single O$_2$ molecule in an interstitial position in amorphous 1:1 In-Zn oxide, at a site beside a void where it rests at charge 0 as a triplet O2 molecule, with O bonded to no metal, and O bonded to In at 2.41 Å, In at 2.62 Å / HSE06 (relaxed in HSE06) (remark: a learned potential made the glass; not checked against measurements, and a related check on crystals missed; one site in one model) / (2-/0) level's depth below the conduction band minimum: 0.44 eV
N on O's site in amorphous In-Ga oxide (In:Ga = 1:5), mean over 6 sites with 1 In + 2 Ga around the replaced O / hybrid DFT (HSE06) (remark: a learned potential made the glass; not checked against measurements, and a related check on crystals missed; a single hole may be bound too weakly) / donor ionization energy (0/1+): 1.39 eV / (1-/0) level's depth below the conduction band minimum: 1.11 eV / (0/1+) level relative to the valence band maximum: 1.69 eV / acceptor ionization energy (1-/0): 1.98 eV
Cl occupying the oxygen site in a-InGaZnO$_4$ cooled from the melt at 270 K/ps, at an O site originally bonded to Ga at 1.82 Å, In at 2.14 Å, In at 2.32 Å / HISS (remark: a learned potential made the glass; not checked against measurements; one site in one model; one of its charges may have a lower form; includes a lasting rearrangement of the glass) / (1-/1+) level's depth below the conduction band minimum: -0.28 eV
substitutional fluorine impurity (F_O) in an amorphous oxide of Ga and Zn in the atomic ratio 1:2, at an O site originally bonded to Ga at 1.85 Å, Zn at 2.01 Å, Zn at 2.01 Å, Zn at 2.10 Å / HISS (remark: a learned potential made the glass; not checked against measurements; one site in one model; may include the glass's own relaxation) / (1-/1+) level's depth below the conduction band minimum: 0.32 eV
substitutional fluorine impurity (F_O) in an amorphous oxide of In and Zn in the atomic ratio 5:1, at an O site originally bonded to In at 2.04 Å, In at 2.06 Å, In at 2.08 Å / HISS (remark: a learned potential made the glass; not checked against measurements; one site in one model; one of its charges may have a lower form; the ion has left its site, so it's more like an interstitial near a neutral vacancy; it settled at another place or with other bonds) / (1-/1+) level's depth below the conduction band minimum: -0.73 eV
H_i in a-SnO$_2$, mean over samples / HISS (remark: a learned potential made the glass; not checked against measurements) / charge transition level ε(+1/-1) below the CBM using the lowest-energy site of each charge state (-1 state restricted to the hydride): -0.93 eV
substitutional fluorine impurity (F_O) in an amorphous oxide of Ga and Zn in the atomic ratio 1:1, at an O site originally bonded to Ga at 1.85 Å, Ga at 1.89 Å, Zn at 2.12 Å, Zn at 2.25 Å / HSE06 (relaxed in HSE06) (remark: a learned potential made the glass; not checked against measurements; one site in one model) / (1-/1+) level's depth below the conduction band minimum: -0.20 eV